DFT results

Calculations on In2PAs (space group Pm) with DFT-r2SCAN yield a shortest bond length from P to its first coordination sphere of 2.555 Å and a longest P bond length in the first coordination shell of 2.575 Å.
With DFT-r2SCAN, we obtain for TaNb₃As₂P₂ (space group Cm) a shortest bond length from P to its first coordination sphere of 2.526 Å and a longest P bond length in the first coordination shell of 2.557 Å.
Calculations on Ba2InSbP (space group P21/m) with DFT-r2SCAN yield a shortest bond length from P to its first coordination sphere of 2.513 Å and a longest P bond length in the first coordination shell of 2.513 Å.
Calculations on In₄N₃P (space group Cm) with DFT-r2SCAN yield a shortest bond length from P to its first coordination sphere of 2.441 Å and a longest P bond length in the first coordination shell of 2.473 Å.